Cu2ZnGeTe2S2 in C2 by strained cells' stresses (r2SCAN) => longitudinal modulus, as AMSET was given it 107 GPa
BeCdGe$_2$P$_4$ in I$\bar{4}$, No. 82 by strained cells' stresses (r2SCAN+rVV10) => longitudinal modulus, as AMSET was given it 152 GPa
defect chalcopyrite zinc indium telluride by strained cells' stresses (r2SCAN) => longitudinal modulus, as AMSET was given it 52 GPa
aluminum monoselenide in P6$_3$/mmc, No. 194, temperature: 600, bands: hse06, carriers: holes, doping: 19 by strained cells' stresses (r2SCAN+rVV10) => longitudinal modulus, as AMSET was given it 56 GPa
wurtz-stannite Ag$_2$CdSiS$_4$ by strained cells' stresses (r2SCAN) => longitudinal modulus, as AMSET was given it 82 GPa
AgMg$_2$AlTe$_4$ in I$\bar{4}$2m, No. 121 by strained cells' stresses (r2SCAN+rVV10) => longitudinal modulus, as AMSET was given it 63 GPa
K$_5$AgI$_4$ in I4/mmm, No. 139 by strained cells' stresses (r2SCAN+rVV10) => longitudinal modulus, as AMSET was given it 22 GPa
HgBeSe$_2$ in I$\bar{4}$2d, No. 122 by strained cells' stresses (r2SCAN) => longitudinal modulus, as AMSET was given it 103 GPa